DFT results

At the r2SCAN level, monoclinic Li2GeI4 in #12 shows a ⟨d⟩ from the Ge site to its 6 NNs of 3.027 Å.
At the PBEsol level, monoclinic Ge6Se2Te3S in #5 shows a ⟨d⟩ from the Ge site to its 6 NNs of 2.888 Å.
At the r2SCAN+D3(BJ) level, monoclinic GeSnS3Se in #6 shows a ⟨d⟩ from the Ge site to its 6 NNs of 2.468 Å.
At the PBEsol level, monoclinic GePtO4 in #10 shows a ⟨d⟩ from the Ge site to its 6 NNs of 1.914 Å.
According to HSE06, monoclinic CsRbThGeS4 in #10 has a ⟨d⟩ from the Ge site to its 6 NNs of 2.828 Å.
At the HSE06 level, monoclinic Mg2Ge4S3Se3 in #8 shows a ⟨d⟩ from the Ge site to its 6 NNs of 2.804 Å.
According to PBEsol, monoclinic Ge2Sn2S3Se in #8 has a ⟨d⟩ from the Ge site to its 6 NNs of 2.742 Å.
At the r2SCAN+D3(BJ) level, monoclinic PdGeS4 in #12 shows a ⟨d⟩ from the Ge site to its 6 NNs of 2.399 Å.
According to r2SCAN+rVV10, monoclinic CoGe2I6 in #12 has a ⟨d⟩ from the Ge site to its 6 NNs of 2.982 Å.
According to HSE06, monoclinic MgGe4Se5 in #12 has a ⟨d⟩ from the Ge site to its 6 NNs of 2.817 Å.
At the r2SCAN+D3(BJ) level, monoclinic Ge3S5Se in #8 shows a ⟨d⟩ from the Ge site to its 6 NNs of 2.428 Å.